Simulation summary

gaseous MoO2(NEt2), name: (diethylamido)dioxomolybdenum | ωB97X-D3(BJ) | Mo Hirshfeld charge: 0.78 e | net charge on each O atom from Hirshfeld population analysis: -0.40 e | Hirshfeld charge on the NEt2 ligand: 0.02 e | Hirshfeld spin population ρ_spin(Mo): 0.96 | Hirshfeld ρs per O atom: 0.02 | Hirshfeld spin population of the diethylamido group: 0.00
gaseous MoO2HCl⁻, doublet, anion of: chlorohydridodioxomolybdenum | ωB97X-D3(BJ) | Mo Hirshfeld charge: 0.54 e | net charge on each O atom from Hirshfeld population analysis: -0.49 e | H Hirshfeld charge: -0.17 e | Cl Hirshfeld charge: -0.40 e | Hirshfeld spin population ρ_spin(Mo): 0.82 | Hirshfeld ρs per O atom: 0.03
gaseous Mo(NtBu)2H2, name: bis(tert-butylimido)dihydridomolybdenum | ωB97X-D3(BJ) | Mo Hirshfeld charge: 0.61 e | Hirshfeld charge on each tert-butylimido ligand: -0.16 e | Hirshfeld charge on each terminal H atom bonded to the central Mo: -0.15 e
gaseous MoCp(OH)⁻, doublet, anion of: (cyclopentadienyl)(hydroxo)molybdenum | ωB97X-D3(BJ) | Mo Hirshfeld charge: 0.04 e | Hirshfeld fragment charge of Cp: -0.71 e | Hirshfeld (stockholder) charge of coordinated OH: -0.34 e | Hirshfeld spin population ρ_spin(Mo): 0.87 | sum of Hirshfeld atomic spin populations over the Cp ligand: 0.13 | Hirshfeld spin on the coordinated OH group: 0.00
gaseous Mo(iPr)F5, name: pentafluoro(isopropyl)molybdenum | ωB97X-D3(BJ) | Mo Hirshfeld charge: 1.03 e | sum of Hirshfeld atomic charges over the isopropyl group: 0.06 e | lowest net atomic charge on F from Hirshfeld population analysis: -0.23 e | most positive Hirshfeld charge on a single F atom: -0.19 e
gaseous MoI2, name: molybdenum diiodide | ωB97X-D3(BJ) | Mo Hirshfeld charge: 0.39 e | net charge on each I atom from Hirshfeld population analysis: -0.19 e | Hirshfeld spin population ρ_spin(Mo): 3.75 | Hirshfeld ρs per I atom: 0.12
gaseous Mo(MeCp)(NO)⁻, quartet, anion of: (methylcyclopentadienyl)(nitrosyl)molybdenum | ωB97X-D3(BJ) | Mo Hirshfeld charge: 0.13 e | net charge on the methylcyclopentadienyl ligand from Hirshfeld population analysis: -0.48 e | Hirshfeld charge on the nitrosyl ligand: -0.65 e | Hirshfeld spin population ρ_spin(Mo): 2.86 | Hirshfeld spin on the C₅H₄Me ligand: 0.34 | Hirshfeld spin population on the nitrosyl ligand: -0.20
gaseous MoCl4(PMe3)⁻, quartet, anion of: tetrachloro(trimethylphosphine)molybdenum | ωB97X-D3(BJ) | Mo Hirshfeld charge: 0.38 e | lowest net atomic charge on Cl from Hirshfeld population analysis: -0.39 e | most positive Hirshfeld charge on a single Cl atom: -0.38 e | Hirshfeld charge on the trimethylphosphine ligand: 0.17 e | Hirshfeld spin population ρ_spin(Mo): 2.42 | Hirshfeld ρs per Cl atom: 0.12
gaseous MoSCl2⁺, doublet, cation of: dichlorosulfidomolybdenum | ωB97X-D3(BJ) | Mo Hirshfeld charge: 0.82 e | S Hirshfeld charge: 0.12 e | net charge on each Cl atom from Hirshfeld population analysis: 0.03 e | Hirshfeld spin population ρ_spin(Mo): 1.02 | Hirshfeld spin population ρ_spin(S): -0.10 | Hirshfeld ρs per Cl atom: 0.04
gaseous Mo(NtBu)2(NH2)2⁺, doublet, cation of: diamidobis(tert-butylimido)molybdenum | ωB97X-D3(BJ) | Mo Hirshfeld charge: 0.86 e | Hirshfeld charge on each tert-butylimido ligand: 0.11 e | net charge of each amido ligand from Hirshfeld population analysis: -0.04 e | Hirshfeld spin population ρ_spin(Mo): -0.23 | Hirshfeld spin population on each tert-butylimido ligand: 0.60 | integrated Hirshfeld spin density on each amido ligand: 0.00
gaseous MoCl5(NHMe2)⁺, singlet, cation of: pentachloro(dimethylamine)molybdenum | ωB97X-D3(BJ) (remark: a ground state's spin is unsure) | Mo Hirshfeld charge: 0.77 e | lowest net atomic charge on Cl from Hirshfeld population analysis: -0.04 e | most positive Hirshfeld charge on a single Cl atom: 0.04 e | Hirshfeld charge on the dimethylamine ligand: 0.30 e
gaseous MoH2F2⁺, doublet, rearranged, cation of: difluorodihydridomolybdenum | ωB97X-D3(BJ) | Mo Hirshfeld charge: 1.07 e | net charge on each H atom from Hirshfeld population analysis: 0.08 e | net charge on each F atom from Hirshfeld population analysis: -0.11 e | Hirshfeld spin population ρ_spin(Mo): 0.98 | Hirshfeld ρs per H atom: 0.01 | Hirshfeld ρs per F atom: 0.00